Computed values

| Crystal | Symmetry | System | Functional | Remark | Result |
|---|---|---|---|---|---|
| Pd3Au3In2 | Pmmm | uniaxially strained by -1.5% along [001] | AM05 | doubtful: the k-mesh, or the interpolation on it, may be too coarse | density of states within about 0.2 eV of the Fermi level 0.383 states/eV per atom |
| FeCo2Ga4 | I4/mmm | - | GGA-PBEsol | doubtful | lattice constant c 5.693 Å |
| U2RuGa8 | P4/mmm | uniaxially strained by +2.4% along [001] | PBEsol+SOC | not the ground state; doubtful | net magnetic moment 0.22 μB/atom |
| WIr3Co2 | C2/m | - | GGA-PBEsol | - | shortest distance from Ir to its first shell of neighbours 2.600 Å; longest distance from Ir to its first shell of neighbours 2.759 Å |
| Sr2SiCN4 | C2/m | -0.8% biaxial strain in the (001) plane | r2SCAN meta-GGA | - | mean electron effective mass 0.58 m_e |
| C8H18N2O4 | C2/m | - | GLLB-SC | - | computed band gap 8.10 eV |
| Sc6CoSe2 | P-62m | - | PBEsol+DMFT | - | largest lasting moment of a d shell in the paramagnet 0.168 μB; largest instantaneous moment of a d shell 1.436 μB; mass enhancement of the quasiparticles 1.048 |
| Sc2IrCoGa4 | Amm2 | biaxial ε_∥ = -2%, (001) plane | SevenNet-0 (machine-learned potential) | - | energy relative to the unstrained cell 6.767 meV/atom; mean in-plane stress, positive in tension -3.336 GPa |
| C14N2H6SeS | P1 | at 4.5 GPa | r2SCAN+D3(BJ) | - | computed smallest direct gap 1.697 eV |
| UNi4In | F-43m | uniaxially strained by +1% along [110] | SevenNet-0 (machine-learned potential) | - | energy relative to the unstrained cell 0.342 meV/atom; uniaxial stress, positive in tension 0.740 GPa |
| face-centered cubic iridium | - | biaxial ε_∥ = +1.5%, (110) plane | MS2 | - | density of states within about 0.2 eV of the Fermi level 0.912 states/eV per atom; mean Fermi velocity 7.805 10⁵ m/s; energy relative to the unstrained cell 15.98 meV/atom; mean in-plane stress, positive in tension 12.06 GPa |
| SnTiPt2Se8 | P2/m | - | rVV10 | - | bulk modulus 40 GPa |